Calculated properties

[DFT-HSE06] TaMnNiRh (I-4m2) (remark: doubtful: it relaxed to a cell whose proportions differ from the given one's by over 8%): electronic DOS in a window of about ±0.4 eV centered on the Fermi energy = 0.317 states/eV per atom, maximum spin magnetic moment on a single atom = 4.260 μB
[DFT-r2SCAN] Ge5SiC4 (Imm2), at 3 GPa: electronic DOS in a window of about ±0.2 eV centered on the Fermi energy = 0.221 states/eV per atom
[DFT-PBEsol] Cs1 Cu6 Rb1 Se4 (Cm): formation energy per atom = -0.4 eV atom⁻¹
[DFT-PBEsol] Ba1 Cu1 F1 Te1 (P4/nmm): V/N = 22 Å3/atom
[r2SCAN0] Pb2 S2 Se1 Zn1 (C2): calculated lowest direct bandgap = 2.379 eV
[DFT-r2SCAN] SrLaRu2Pb2 (P4mm), on the lattice of SrLaRu2Ge2: nearest-neighbor distance averaged over all atoms = 2.813 Å, average Pb-site bond length (4 nearest neighbors) = 2.681 Å
[DFT-HSE06] Ga1 In1 P2 (P3m1), -3% biaxial strain in the (0001) plane: calculated lowest direct bandgap = 1.586 eV, direction-averaged hole mass mh (harmonic mean) = 0.309 m_e [measured: unstrained Ga0.5In0.5P (alloy, F-43m): band gap 1.9 eV (298 K, direct, random alloy (disordered Ga/In))]
[DFT-HSE06] Co2 Ni1 Pt1 (Pmmm) (remark: doubtful: it includes the strain energy of another functional's geometry): formation energy per atom = -0.2 eV atom⁻¹
[M05] B2 Cd1 F2 O3 (P31m): calculated lowest direct bandgap = 6.352 eV
[rev-vdW-DF2] Ga3 In5 Se8 (P3m1), +2% uniaxial strain along [11-20], other dimensions held (remark: doubtful: the gap is so narrow that the bands may be crossed or inverted): calculated lowest direct bandgap = 0.130 eV
[DFT-HSE06] B4 Hf1 Zr1 (P6/mmm), -2% biaxial strain in the (10-10) plane: V/N = 10 Å3/atom
[DFT-PBEsol] Li1 Pd1 Pt2 Sc4 (R-3m): V/N = 17 Å3/atom
[evGW@r2SCAN] C2H12F6N6Ti (C2/m), -1.2% biaxial strain in the (001) plane: calculated lowest direct bandgap = 8.704 eV
[DFT-r2SCAN] Au2 Ga1 Sn2 (Cmc2_1), -2.4% uniaxial strain along [010]: unit-cell parameter a = 4.324 Å, b = 12.71 Å, lattice constant c = 8.720 Å, theoretical density = 9.717 g cm⁻³, nearest-neighbor distance averaged over all atoms = 2.684 Å, minimum distance from Ga to its nearest neighbors = 2.632 Å
[DFT-PBEsol] Ti2Rh2Co2ZnAl (P4mm): V/N = 13 Å3/atom
[DFT-PBEsol] Al1 Co1 Hg1 Rh1 (F-43m), on the lattice of RhCoZnAl: nearest-neighbor distance averaged over all atoms = 2.518 Å, average Hg-site bond length (8 nearest neighbors) = 2.518 Å